HfZrPd2Ag2In2 (P-4m2) by DFT (r2SCAN) → computed fundamental gap including spin–orbit effects 0.00 eV
MgHf2Pt3 (Imma, #74) by DFT (r2SCAN) → computed fundamental gap including spin–orbit effects 0.00 eV
Ta2Fe6B (I4/mmm, #139) by DFT (r2SCAN) → computed fundamental gap including spin–orbit effects 0.00 eV
Rb3CmBr6 (P2_1/c, #14) by r2SCAN+rVV10 → computed fundamental gap including spin–orbit effects 3.40 eV
Ca2SnP (Cmcm, #63) by hybrid DFT (HSE06) → computed fundamental gap including spin–orbit effects 0.00 eV
HfNiGe2 (P4/nmm) by DFT (r2SCAN) → computed fundamental gap including spin–orbit effects 0.00 eV
Ac2Ni2Se (R-3m, #166) by r2SCAN+rVV10 → computed fundamental gap including spin–orbit effects 0.00 eV
Mg2IrP (Amm2, #38) by hybrid DFT (HSE06) → computed fundamental gap including spin–orbit effects 0.00 eV